Calculations on Hf4TlC2Bi3 in P-3m1, #164 with r2SCAN meta-GGA (remark: the magnetic order is undecided) yield a maximum on-site magnetic moment of 0.05 Bohr magnetons, a saturation magnetisation μ_0M_s of 0.04 T and an absolute spin polarisation at the Fermi level of 41 %.

With r2SCAN meta-GGA, we obtain for the (100) surface of PbSm2ZrO7 in Imma, #74 a surface energy σ of 1.1 J/m^2.

With r2SCAN+rVV10, we obtain for the (100) surface of Be3TeSe2 in Imm2 a surface energy σ of 0.6 J/m^2.

With r2SCAN meta-GGA, we obtain for NbMo2C2O2 in P-3m1, #164 a K0 of 102 GPa.

With r2SCAN meta-GGA, we obtain for a neutral Ca vacancy (V_Ca) in CaPtAs in I4_1md, #109 (μ_Ca at the Ca-rich limit) a formation energy E_f of 4.1 eV.

With HSE06 hybrid DFT, we obtain for Lu3Bi(BO3)4 in R3 a computed Eg^dir of 5.50 eV and a computed band gap including spin-orbit coupling of 4.57 eV.

Calculations on CaTi(BO3)2 in R-3, #148 with r2SCAN meta-GGA yield an elastic shear modulus of 66 GPa and an elastic modulus (E) of 169 GPa.

Calculations on NiTlBi2 in Pnma, #62 with r2SCAN meta-GGA yield a K0 of 25 GPa.